Calculated properties

r²SCAN predicts that Zn₃AlRhO₆ in R3m, No. 160 has a volumetric mass density of 5.86 g/cm^3, an energy above the convex hull of competing phases of 41 meV atom⁻¹ and a cohesive energy per atom of 4.61 eV atom⁻¹.

r²SCAN predicts that lithium triniobate in P2₁/c, No. 14 has a volumetric mass density of 4.99 g/cm^3, an energy above the convex hull of competing phases of -14 meV atom⁻¹ and a cohesive energy per atom of 6.50 eV atom⁻¹.

r²SCAN predicts that ordered TiGa₀.₅Al₀.₅ in P4/mmm, No. 123 has a volumetric mass density of 5.09 g/cm^3, an energy above the convex hull of competing phases of 8 meV atom⁻¹, a cohesive energy per atom of 4.44 eV atom⁻¹ and an electronic density of states at the Fermi level N(E_F) of 0.69 per eV per atom.

r²SCAN predicts that Sc2Ni2Tl in Cmmm has a volumetric mass density of 7.79 g/cm^3, an energy above the convex hull of competing phases of 2 meV atom⁻¹, a cohesive energy per atom of 4.34 eV atom⁻¹ and an electronic density of states at the Fermi level N(E_F) of 0.56 per eV per atom.

r²SCAN+rVV10 predicts that Ba2ZnSe3 in Pnma has a volumetric mass density of 5.42 g/cm^3, an energy above the convex hull of competing phases of -17 meV atom⁻¹ and a cohesive energy per atom of 4.26 eV atom⁻¹.

r²SCAN predicts that Hf2Cr2C3 in C2/m has a volumetric mass density of 10.00 g/cm^3, an energy above the convex hull of competing phases of 55 meV atom⁻¹, a cohesive energy per atom of 6.67 eV atom⁻¹ and an electronic density of states at the Fermi level N(E_F) of 0.35 per eV per atom.

r²SCAN+rVV10 gives AuIn₃O₆ in C2/m, No. 12 a volumetric mass density of 7.50 g/cm^3, an energy above the convex hull of competing phases of 309 meV atom⁻¹ and a cohesive energy per atom of 4.06 eV atom⁻¹.

r²SCAN+rVV10 predicts that AgIn₅Se₈ in P-42m, No. 111 has a volumetric mass density of 5.50 g/cm^3, an energy above the convex hull of competing phases of 5 meV atom⁻¹ and a cohesive energy per atom of 3.33 eV atom⁻¹.

r²SCAN gives Ti₄TaOs in C2/m, No. 12 a volumetric mass density of 9.52 g/cm^3, an energy above the convex hull of competing phases of 14 meV atom⁻¹, a cohesive energy per atom of 6.08 eV atom⁻¹ and an electronic density of states at the Fermi level N(E_F) of 1.03 per eV per atom.

r²SCAN predicts that ScHf₄N₄ in I4/m, No. 87 has a volumetric mass density of 11.66 g/cm^3, an energy above the convex hull of competing phases of 77 meV atom⁻¹, a cohesive energy per atom of 7.16 eV atom⁻¹ and an electronic density of states at the Fermi level N(E_F) of 0.32 per eV per atom.

r²SCAN predicts that ScMoO4 in P-1 has a volumetric mass density of 4.95 g/cm^3 and a cohesive energy per atom of 6.30 eV atom⁻¹.

r²SCAN gives ZrMoAl in Imma, No. 74 a volumetric mass density of 6.63 g/cm^3, an energy above the convex hull of competing phases of 28 meV atom⁻¹, a cohesive energy per atom of 5.33 eV atom⁻¹ and an electronic density of states at the Fermi level N(E_F) of 0.83 per eV per atom.

r²SCAN+U predicts that MgTa2O6 in Pc has a volumetric mass density of 7.44 g/cm^3 and an energy above the convex hull of competing phases of 57 meV atom⁻¹.

r²SCAN gives Er₂Mo₂C₃ in C2/m, No. 12 a volumetric mass density of 9.24 g/cm^3, an energy above the convex hull of competing phases of -59 meV atom⁻¹ and an electronic density of states at the Fermi level N(E_F) of 0.22 per eV per atom.

r²SCAN+rVV10 gives La₃ScS₆ in R-3, No. 148 a volumetric mass density of 3.97 g/cm^3, an energy above the convex hull of competing phases of 77 meV atom⁻¹ and a cohesive energy per atom of 5.94 eV atom⁻¹.

r²SCAN+rVV10 gives Ag2HgGeTe3Se in Cm a volumetric mass density of 6.60 g/cm^3, an energy above the convex hull of competing phases of 27 meV atom⁻¹ and a cohesive energy per atom of 2.79 eV atom⁻¹.

rev-vdW-DF2 predicts that EuGe2-type calcium disilicide has a volumetric mass density of 2.51 g/cm^3, an energy above the convex hull of competing phases of 17 meV atom⁻¹ and an electronic density of states at the Fermi level N(E_F) of 0.17 per eV per atom. In experiments on CaSi2 (R-3m), the density is 2.399 g/cm³ (X-ray).

r²SCAN gives Y₃Zr₂N₄ in C2/m, No. 12 a volumetric mass density of 6.13 g/cm^3, an energy above the convex hull of competing phases of 66 meV atom⁻¹, a cohesive energy per atom of 6.47 eV atom⁻¹ and an electronic density of states at the Fermi level N(E_F) of 0.32 per eV per atom.

r²SCAN predicts that HfVO₄ in Cmmm, No. 65 has a volumetric mass density of 7.27 g/cm^3, an energy above the convex hull of competing phases of 98 meV atom⁻¹ and a cohesive energy per atom of 6.86 eV atom⁻¹.

r²SCAN gives Pr₅GeSi₂ in I4/mcm, No. 140 a volumetric mass density of 6.28 g/cm^3, an energy above the convex hull of competing phases of 1 meV atom⁻¹ and an electronic density of states at the Fermi level N(E_F) of 0.62 per eV per atom.

r²SCAN predicts that Nb₆AlSn in Pm-3, No. 200 has a volumetric mass density of 8.09 g/cm^3, an energy above the convex hull of competing phases of 23 meV atom⁻¹, a cohesive energy per atom of 5.90 eV atom⁻¹ and an electronic density of states at the Fermi level N(E_F) of 1.29 per eV per atom.

r²SCAN gives CdAlBiTe in R3m, No. 160 a volumetric mass density of 5.89 g/cm^3, an energy above the convex hull of competing phases of 2 meV atom⁻¹ and a cohesive energy per atom of 2.59 eV atom⁻¹.

r²SCAN predicts that Ba₃Sc₂WO₉ in P-3m1, No. 164 has a volumetric mass density of 6.56 g/cm^3, an energy above the convex hull of competing phases of -46 meV atom⁻¹ and a cohesive energy per atom of 6.51 eV atom⁻¹.

r²SCAN predicts that YHf2Ru3 in P-3m1 has a volumetric mass density of 11.75 g/cm^3, an energy above the convex hull of competing phases of 33 meV atom⁻¹, a cohesive energy per atom of 6.62 eV atom⁻¹ and an electronic density of states at the Fermi level N(E_F) of 0.26 per eV per atom.